Computed values

palladium silicide (space group #189), Fe₂P-type phase, under pure shear stress on (0001) along [-12-10] by r2SCAN -> relative volume change at 15.4% shear strain 3.1 %, relative volume change at 17.5% shear strain 3.8 %, relative volume change at 21% shear strain 5.0 %
amorphous In-Ga oxide (In:Ga = 2:1), O atom (bonded to 3 In; 3.28 Å from the defect) at an O vacancy (charge +2; the missing O was bonded to 4 In; nearest metals In at 2.3 Å, In at 2.3 Å, In at 2.5 Å, In at 2.7 Å and Ga at 3.8 Å) by r2SCAN (remark: such values missed their lab check; a learned potential made the glass) -> ¹⁷O quadrupole coupling constant (C_Q) 4.72 MHz, electric field gradient asymmetry parameter 0.33
amorphous-phase TiSi₂O₆, reaction Ti-O + NH3 → Ti-NH2 + H-O of one molecule with one Ti-O bond, one bond chosen as representative, 1.79 Å long, coordination 5 O at the attacked Ti and 2 Ti at the leaving O, angle at that O 120° by r²SCAN+rVV10 (remark: a learned potential made the glass; the attacked bond doesn't fully break) -> calculated Γ-point band gap of the product supercell 3.63 eV
wurtzite beryllia (space group #186), Ta at an interstitial site (Taᵢ), best-case growth conditions for incorporation, μ_Ta = 0 eV with the elemental standard state as zero by r²SCAN with HSE06 band edges (remark: a lower state may be missing; an unsure finite-size correction; not checked against measurements) -> defect formation energy ΔHD,q (q = +5, EF = EV) -6.09 eV
reactant complex of the gas-phase abstraction Cu(Me-amd) + NH2 → Cu(CH3NC(CH3)NCH2) + NH3, doublet; Me-amd: N,N'-dimethylacetamidinate by ωB97X-D3(BJ) -> length of the C–H bond that is cleaved in the reaction 1.10 Å, MBO of the C–H bond that breaks in the reaction 0.97, separation of the nitrogen and hydrogen atoms between which the reaction forms a bond 4.44 Å, N-H Mayer bond order (bond formed by the reaction) 0.00
polar Pca2₁ HfO₂ with cation-site fractions of 6.25% Ca and 12.5% Ta, zero stress, one Hf₂₆Ta₄Ca₂O₆₄ special quasirandom structure (SQS) by r2SCAN (remark: not checked against measurements; the atoms moved further after the cell was relaxed, which leaves some stress) -> calculated energy gap (counting any defect levels) 3.96 eV
aqueous conversion of [Zn(H2PO4)3(H2O)3]⁻ (octahedral, singlet, ligand bound by 2 phosphoryl O and 1 phosphoryl OH, protonated at coordinated phosphoryl O and phosphoryl O ×5) to [Zn(H2PO4)3(H2O)]⁻ (tetrahedral, singlet, ligand bound by 3 phosphoryl O, protonated at phosphoryl O ×6), balanced by liquid water; ligand, in any protonation state: phosphate by r²SCAN-D4/SMD//B3LYP-D4 with no outer waters (remark: not checked against measurements) -> ΔG° at 25 °C -5.4 kJ/mol
In₂O₃ with an amorphous structure, In atom (bonded to 6 O; 3.02 Å from the defect) at interstitial H (charge -1; as a hydroxyl; nearest metals In at 2.5 Å, In at 2.6 Å, In at 2.8 Å, In at 2.8 Å and In at 3.0 Å) by LAK on r²SCAN geometries (remark: such values missed their lab check, which had only other elements; a learned potential made the glass; it may ionize in a larger cell; metals trap two of the electrons, and in HSE06 such forms are almost never as stable as charge +1; includes a lasting rearrangement of the glass) -> quadrupole coupling constant C_Q of ¹¹⁵In -234 MHz
an extra W atom in fluorosilicate glass (SiOF) with 7% F, mean over cells' lowest sites by PBEsol on r²SCAN geometries (remark: not checked against measurements; the glass is a bond-switching model) -> (3+/2+) level relative to the valence band maximum 0.52 eV, (2+/1+) level relative to the valence band maximum 1.66 eV
reaction Ir(Me-amd)(CO)2* → Ir(CO)2* + Me-amd* on Ir(111) precovered with 5.0 C2H5 per nm², 1.61 nm² cell, Me-amd: N,N'-dimethylacetamidinate by harmonic transition-state theory on r²SCAN+rVV10//rev-vdW-DF2 (remark: the same calculation in rev-vdW-DF2 missed its lab check on clean surfaces' barriers; the barrier may be far too high, as the path may not begin at the reactant's lowest pose; the saddle has no imaginary mode on a rigid slab; the saddle is mainly another motion than the bond's breaking; may be too fast, as any rise to the separated fragments isn't counted) -> log10(k1/s⁻¹), forward step, T = 200 °C -3.3, log10(k1/s⁻¹), forward step, T = 300 °C -0.7, log10(k1/s⁻¹), forward step, T = 400 °C 1.1, decadic logarithm of the reactive sticking coefficient at 300 °C in the absence of blocking by the layer -5.4
adsorbate-free α-Al₂O₃(0001), etch step *AlBr + *O + HBr(g) → *AlBr-Br + *O-H (HBr splitting its H-Br bond; once the site has reacted with 1 HBr), 1.37 nm² supercell by HSE06-D3(BJ)//r²SCAN+rVV10 (remark: not checked against measurements) -> reactant adsorption energy (negative if bound) -1.03 eV
out-diffusion of F toward the Si-terminated hexagonal MoSi₂(10-11) surface, 7 F adatoms per cell (9.8 nm⁻²), the most weakly bound one resurfacing from its preferred site at most 2.15 Å deep to its preferred surface site while the rest remain adsorbed by r²SCAN+rVV10 on rescaled rev-vdW-DF2 geometries (remark: not checked against measurements; a whole plane shifted sideways, so it may depend on the slab's size; the saddle leads to a state with another adatom moved; not the effective barrier, as the route passes a lower minimum that would trap the atom) -> saddle-point energy relative to the initial site, ZPE not included 0.01 eV
monolayer H-MoTe2 on a polar monolayer of CuGaP2Se6, √3×√3 on 1×1 cells, rotated by 30°, the polar layer strained to fit, the polar layer's dipole away from H-MoTe2, which lies on its side without the Cu by rev-vdW-DF2 (remark: not checked against measurements; the polarity is only the starting one, as the polar layer doesn't keep both) -> vacuum-to-vacuum electrostatic potential step (top minus bottom) -0.043 V
the reaction Ru(CH3)Cp(CO)2* → Ru(cyclo[CCHCHCHCH])(CH3)(CO)2* + H* on Ru(0001) precovered with 10.1 H per nm², 1.59 nm² cell by rev-vdW-DF2 (remark: this method missed its lab check on clean surfaces' barriers; the search may have missed a lower arrangement of the layer) -> barrier height from the adsorbed reactant to the transition state 0.44 eV, transition-state energy relative to the gas-phase reactant -2.06 eV, transition-state energy relative to that on the clean surface, both referenced to the gas phase 0.58 eV
ditungsten nitride (space group #141), free-standing 0.38 nm thick (101) film, [1-1-1] transport at 300 K, slab of 6 atomic layers with two tungsten-terminated surfaces, each cleaved 0.94 Å above the subsurface N/W layer by RPBE on rescaled r²SCAN geometries (remark: not checked against measurements) -> ballistic-limit G/W (chemical potential shift Δμ = -0.2 eV) 4.90 G₀/nm, ballistic-limit G/W (chemical potential shift Δμ = -0.1 eV) 5.00 G₀/nm, ballistic-limit G/W (chemical potential shift Δμ = +0.1 eV) 4.88 G₀/nm, ballistic-limit G/W (chemical potential shift Δμ = +0.2 eV) 4.81 G₀/nm
interstitial C atom in the vicinity of the a-Al₂O₃/a-InGaZn₄O₇ interface, 5.7 Å into the amorphous InGaZn4O7 from interface 2, bonded to 3 O at charge +4, bonded to 1 In + 2 O at charge +2, Fermi level at the VBM of amorphous InGaZn4O7, against graphite by HSE06 (remark: one site in one model; includes a wider rearrangement of the stack; not converged with the cell's size; its depth differs with its charge; not checked against measurements) -> E^f (q = +3) -3.13 eV
alpha-quartz silicon dioxide (space group #154), F–H complex (F(O)–Hᵢ), total magnetic moment 0 μB for q = +2 and 1 μB for q = +1, metastable configuration at q = +1 by HISS (remark: one charge is never the lowest (negative U); the pair isn't bound at some charges; the carrier changes its orbital on the way; one vibration describes it poorly; such barriers missed their lab check, and real ones can be far lower) -> classical barrier for hole capture at charge state +1 (configuration-coordinate diagram) 2.31 eV
Ag₃Sn (space group #59), D0a with b < c < a, tensile loading in the [001] direction, remaining five stress components at zero by r2SCAN -> dilatation at 13.8% applied strain in tension 4.7 %, dilatation at 15% applied strain in tension 5.1 %
aqueous conversion of [Zn(C7H4O3)(H2O)4] (octahedral, singlet, ligand bound by 1 carboxyl O and 1 phenolic O) to [Zn(C7H5O3)(OH)(H2O)3] (trigonal bipyramidal, singlet, ligand bound by 1 carboxyl O, protonated at phenolic O), balanced by liquid water; ligand, in any protonation state: salicylate by LC-ωPBE-D3(BJ)/SMD//B3LYP-D4 with no outer waters (remark: not checked against measurements) -> ΔG° at 25 °C 6.0 kJ/mol
reaction NiCp(NO)* → Ni(cyclo[CCHCHCHCH])(NO)* + H* on Ni-terminated δ-Ni2Si(100) (axes b < a < c) precovered with 2.9 N(CH3)2 per nm², 1.05 nm² surface supercell by RPBE//rev-vdW-DF2 (remark: the surface itself rearranges) -> transition-state energy relative to the gas-phase reactant 0.82 eV, transition-state energy relative to that on the clean surface, both referenced to the gas phase 0.94 eV
decomposition of surface-bound Si₃H₈ to surface-bound SiH₃SiH₂SiH₂ and H on Si-terminated PtSi(011) (b < a < c) bearing an Cl precoverage of 6.3 per nm², 1.58 nm² surface supercell by rev-vdW-DF2 (remark: this method missed its lab check on clean surfaces' barriers; the surface itself rearranges; it binds differently on the clean surface) -> transition-state energy relative to that on the clean surface, both referenced to the gas phase 0.67 eV
monoclinic zirconium dioxide, Zr-site Ir (Ir(Zr)), charge +1, spin 1, about C1 symmetry, nucleus: Ir with 6 O at 1.85 to 2.05 Å, part of the defect and with the most spin by HSE06 (remark: transition-metal guests' couplings missed their lab check; the ground state is unsure; much of the isotropic part may be the PAW potential's error; the PAW potential made test molecules' isotropic parts too large; the orbital term is left out, and may be large; the isotropic part lacks core polarization; in a test radical the isotropic part was over 25% off the all-electron value) -> iridium-193 hyperfine tensor eigenvalue closest to zero -52.5 MHz, intermediate-magnitude principal component of the Ir-193 HFC tensor -86.5 MHz, principal value of A(¹⁹³Ir) with the largest magnitude -89.5 MHz
a 3-atom Sn cluster on monolayer 1T-HfS2, lowest form found, unreacted with the surface by PBEsol (remark: the same calculation in r2SCAN+rVV10 missed its lab check) -> energy released per atom when isolated adatoms aggregate into the cluster (positive if exothermic) 0.02 eV, E_detach (one atom to an isolated adatom) 0.30 eV
β-silicon nitride (space group #176), Hf–Si complex (Hf(Si)–Si(N)), charge 0, spin 1/2, on the N site with 3 Si at a mean 1.74 Å, about C1 symmetry, nucleus: Si with 4 N at 1.71 to 1.76 Å, 3.49 Å from the atom with the most spin by HSE06 (remark: the isotropic part lacks core polarization) -> ²⁹Si HFC Axx (principal value of smallest magnitude) -9.83 MHz, intermediate-magnitude principal value of the ²⁹Si hyperfine tensor -10.1 MHz, largest-magnitude principal component of A(²⁹Si) -10.9 MHz
gaseous Ru(allyl)I(CO)2, name: (allyl)dicarbonyliodoruthenium by binary-encounter-Bethe (BEB) theory on G0W0 levels//ωB97X-D3(BJ) (remark: not checked against measurements) -> peak total electron-impact ionisation cross-section 25.4 Å², peak position of the electron-impact ionization cross section 72 eV
amorphous In-Ga oxide (In:Ga = 1:5), O atom (bonded to 1 In and 3 Ga; 2.82 Å from the defect) at an O vacancy holding one H (charge +1; as H on metal; the missing O was bonded to 3 Ga; nearest metals Ga at 2.0 Å, Ga at 2.1 Å, Ga at 2.2 Å, In at 3.5 Å and In at 3.7 Å) by r2SCAN (remark: such values missed their lab check; a learned potential made the glass; the sign means little, as η is near 1) -> ¹⁷O quadrupole coupling constant (C_Q) -2.62 MHz, electric field gradient asymmetry parameter 0.94
reaction Cu(CH3CH(CH2)CH3)* + H* → Cu* + CH3CH(CH3)CH3* on Al/Cu-terminated θ-CuAl2(101) by harmonic transition-state theory on r²SCAN+rVV10//rev-vdW-DF2 (remark: the same calculation in rev-vdW-DF2 missed its lab check on barriers; a bond is so stretched that an adsorbate may be little more than its pieces; the barrier may be far too high, as the path may not begin at the reactant's lowest pose; the path may not begin at the reactant's pose) -> log₁₀(k1/s⁻¹), forward step, per site with θ = 1 for each adsorbed reactant, T = 200 °C 0.4, log₁₀(k1/s⁻¹), forward step, per site with θ = 1 for each adsorbed reactant, T = 300 °C 2.7, log₁₀(k1/s⁻¹), forward step, per site with θ = 1 for each adsorbed reactant, T = 400 °C 4.2
aluminum nitride, Si–Ti complex (Si(Al)–Ti(Al)), charge 0, spin 1, about C1 symmetry, nucleus: Ti with 4 N at 2.06 to 2.18 Å, part of the defect and with the most spin by HSE06 (remark: transition-metal guests' couplings missed their lab check; much of the isotropic part may be the PAW potential's error; the orbital term is left out, and may be large) -> principal titanium-47 hyperfine parameter closest to zero 25.0 MHz, ⁴⁷Ti principal hyperfine coupling constant (intermediate in magnitude) 34.1 MHz, ⁴⁷Ti principal hyperfine coupling constant (largest in magnitude) 36.6 MHz, a_iso^core(⁴⁷Ti) 46.0 MHz
Si0.5Ge0.5(100)-(2×1), with one H on each dimer atom, etch step (*Ge)(*Si)(*SiH)Ge(OH) + H2O(g) → (*Si)(*SiH)Ge(OH)2 + *GeH (H2O breaking the Ge-Ge back bond), at the Ge that starts bonded to O at 1.81, Si at 2.40, Si at 2.47 and Ge at 2.45 Å, whose 2.45 Å bond breaks, 1.22 nm² cell by HSE06-D3(BJ)//r²SCAN+rVV10 with a ωB97M-V cluster correction (remark: not checked against measurements; one random arrangement of the alloy) -> reactant adsorption energy (negative if bound) -0.48 eV, product energy relative to the separated reactants 0.55 eV
insertion Al(CH₃)₂Cl(g) + GeH₂(g) → Al(GeH₂CH₃)(CH₃)Cl(g) by r²SCAN-D4//ωB97X-D3(BJ) -> ΔH of reaction at 298 K -177.2 kJ/mol
chlorinated m-HfO₂(-111) with 9.2 Cl/nm², reaction Hf* + 4 Cl* + SMe2(g) → Hf vacancy + HfCl4(SMe2)(g) at a top Hf atom (originally bonded to 4 O and 3 Cl), surface unit cell of 1.31 nm² by RPBE//r²SCAN+rVV10 (remark: not checked against measurements; includes the strain of a crowded layer; may include a rearrangement of the surface) -> overall energy of reaction per atom etched -2.74 eV
amorphous oxide with a metal composition of In:Ga:Zn = 1:3:6, In atom (bonded to 5 O at 2.06 to 2.23 Å), pristine, quenched model 5 by r2SCAN (remark: such values missed their lab check, which had only other elements; a learned potential made the glass) -> quadrupole coupling constant C_Q of ¹¹⁵In -150 MHz, electric field gradient asymmetry parameter 0.83